formula & system & functional & remark & IE shift vs. bare film (from bulk E$_{v}$, avg. of both faces) [eV] \\
\hline
a free-standing (101) film of 8 cation layers cut from polar orthorhombic (Pca21) Hf0.5Zr0.5O2 & polar axis c, Hf and Zr in alternate planes, with 1 HF taken up on each face per 37 Å² cell & HSE06 on r2SCAN+rVV10 geometries & not checked against measurements; the bare film is only metastable; it may have no barrier to the lower form; sensitive to the arrangement of H; only metastable & 1.22 \\